The reaction O-[C3H9Si]* + Hf(NEtMe)4 → O-Hf(NEtMe)3* + [C3H9Si]NEtMe (Hf(NEtMe)4 = tetrakis(ethylmethylamido)hafnium) at a full inhibitor layer of (dimethylamino)trimethylsilane (bound by SiMe3(NMe2) + H* → SiC3H9* + C2H7N; 2.8 per nm²) on amorphous SiO$_2$ with 4.1 OH/nm² (1.45 nm² supercell, gas pressure 10 Pa) was studied in transition-state theory on ωB97M-V//r²SCAN+rVV10 (remark: not checked against measurements; a higher saddle may lie on the way; from a constrained structure, not a true saddle; one patch of a glass that a learned potential made; the slab has a lower form; with estimated vibrations), where its log10 of the rate constant from the adsorbed state in s⁻¹ at 250 °C equals -15.8.
Within transition-state theory on rev-vdW-DF2//r²SCAN+rVV10, the reaction SiH2(NEt2)2 → SiH2(NEt2)2* (between the inhibitors; SiH2(NEt2)2 = bis(diethylamino)silane) at a full inhibitor layer of (dimethylamino)trimethylsilane (bound by SiMe3(NMe2) → SiC5H14N* + ½ H2; 1.9 per nm²) on clean ruthenium (0001) surface (1.57 nm² supercell, gas pressure 10 Pa) (remark: not checked against measurements; from a constrained structure, not a true saddle; the inhibitors move aside, over an unknown barrier; the top may be a constrained point on the way into the layer; with estimated vibrations) is found to have a log10 of the rate constant from the adsorbed state in s⁻¹ at 250 °C of 5.0.